Within RPBE on rescaled r²SCAN geometries, a freestanding 0.73-nm-thick (111)-oriented thin film of cubic molybdenum (Im-3m) (8-atomic-layer slab, ordered Cl adsorption on the top side at a coverage of 5.8 × 10¹⁴ atoms/cm², conduction along [10-1] at 300 K) (remark: not checked against measurements) is found to have a ballistic conductance per unit width at E − E$_{F}$ = -0.2 eV of 5.82 G₀/nm, a ballistic conductance per unit width at E − E$_{F}$ = -0.1 eV of 6.10 G₀/nm, a ballistic conductance per unit width at E − E$_{F}$ = +0.1 eV of 4.67 G₀/nm and a ballistic conductance per unit width at E − E$_{F}$ = +0.2 eV of 2.99 G₀/nm.

A freestanding 1.78-nm-thick (111)-oriented thin film of cubic iridium (Fm-3m) (8-atomic-layer slab, ordered F adsorption on the top side at a coverage of 7.8 × 10¹⁴ atoms/cm², conduction along [10-1] at 300 K) was studied in RPBE on rescaled r²SCAN geometries (remark: not checked against measurements), where its ballistic conductance per unit width at E − E$_{F}$ = -0.2 eV equals 34.6 G₀/nm, its ballistic conductance per unit width at E − E$_{F}$ = -0.1 eV equals 33.5 G₀/nm, its ballistic conductance per unit width at E − E$_{F}$ = +0.1 eV equals 32.4 G₀/nm and its ballistic conductance per unit width at E − E$_{F}$ = +0.2 eV equals 32.8 G₀/nm.

A freestanding 1.24-nm-thick (111)-oriented thin film of cubic copper (Fm-3m) (6-atomic-layer slab, ordered H adsorption on the top side at a coverage of 9 × 10¹⁴ atoms/cm², conduction along [1-21] at 300 K) was studied in PBEsol on rescaled r²SCAN geometries (remark: not checked against measurements), where its ballistic conductance per unit width at E − E$_{F}$ = -0.2 eV equals 13.4 G₀/nm, its ballistic conductance per unit width at E − E$_{F}$ = -0.1 eV equals 14.1 G₀/nm, its ballistic conductance per unit width at E − E$_{F}$ = +0.1 eV equals 13.9 G₀/nm and its ballistic conductance per unit width at E − E$_{F}$ = +0.2 eV equals 13.9 G₀/nm.

A freestanding 1.18-nm-thick (111)-oriented thin film of cubic scandium trialuminide (Pm-3m) (5-atomic-layer slab, ordered H adsorption on the top side at a coverage of 3.5 × 10¹⁴ atoms/cm², conduction along [1-21] at 300 K) was studied in PBEsol on rescaled r²SCAN geometries (remark: not checked against measurements), where its ballistic conductance per unit width at E − E$_{F}$ = -0.2 eV equals 5.65 G₀/nm, its ballistic conductance per unit width at E − E$_{F}$ = -0.1 eV equals 4.81 G₀/nm, its ballistic conductance per unit width at E − E$_{F}$ = +0.1 eV equals 5.48 G₀/nm and its ballistic conductance per unit width at E − E$_{F}$ = +0.2 eV equals 5.68 G₀/nm.

A free-standing 1.84 nm thick (110) film of CuAl2 (I4/mcm) (17 atomic layers, both faces Al-terminated and cut 1.35 Å above the next Al layer, with 4.9 O atoms/nm² adsorbed in an ordered layer on the top face, 300 K, current along [001]) was studied in PBEsol on rescaled r²SCAN geometries (remark: not checked against measurements), where its ballistic conductance per unit width at E − E$_{F}$ = -0.2 eV equals 15.3 G₀/nm, its ballistic conductance per unit width at E − E$_{F}$ = -0.1 eV equals 15.0 G₀/nm, its ballistic conductance per unit width at E − E$_{F}$ = +0.1 eV equals 15.6 G₀/nm and its ballistic conductance per unit width at E − E$_{F}$ = +0.2 eV equals 15.8 G₀/nm.

Within RPBE on rescaled r²SCAN geometries, a freestanding 0.84-nm-thick (10-10)-oriented thin film of hexagonal molybdenum phosphide (P-6m2) (6 atomic planes, asymmetric terminations, P-terminated upper surface with an ordered array of 9.7 N adatoms per nm², 300 K, current parallel to [0001]) (remark: not checked against measurements) is found to have a ballistic conductance per unit width at E − E$_{F}$ = -0.2 eV of 6.80 G₀/nm, a ballistic conductance per unit width at E − E$_{F}$ = -0.1 eV of 6.26 G₀/nm, a ballistic conductance per unit width at E − E$_{F}$ = +0.1 eV of 7.26 G₀/nm and a ballistic conductance per unit width at E − E$_{F}$ = +0.2 eV of 7.98 G₀/nm.

Within r²SCAN, a free-standing 1.05 nm thick (110) film of RhAl (Pm-3m) (5 atomic layers, with 8 N atoms/nm² adsorbed in an ordered layer on the top face, 300 K, current along [001]) (remark: not checked against measurements; magnetic here, unlike the bulk, perhaps spuriously; functionals differ widely on its moments; the adsorbed layer is unstable against desorbing as molecules) is found to have a ballistic Landauer conductance per width of 7.95 G₀/nm, an area-specific ballistic conductance G$_{bal}$/A of 0.585 ×10¹⁵ S/m², a ballistic conductance per unit area relative to bulk of 1.25, a bulk-normalized conductivity (CRTA, same τ as bulk) of 0.975, a ratio of majority-spin to total ballistic conductance of 49 % and a ballistic conductance relative to the clean film along the same crystal direction of 0.881.

Within RPBE on rescaled r²SCAN geometries, a freestanding 3.04-nm-thick (110)-oriented thin film of cubic nickel monoaluminide (Pm-3m) (15-atomic-layer slab, ordered N adsorption on the top side at a coverage of 8.6 × 10¹⁴ atoms/cm², conduction along [001] at 300 K) (remark: not checked against measurements) is found to have a ballistic Landauer conductance per width of 31.3 G₀/nm, an area-specific ballistic conductance G$_{bal}$/A of 0.785 ×10¹⁵ S/m², a ballistic conductance per unit area relative to bulk of 0.813, a bulk-normalized conductivity (CRTA, same τ as bulk) of 0.641 and a ballistic conductance relative to the clean film along the same crystal direction of 0.848.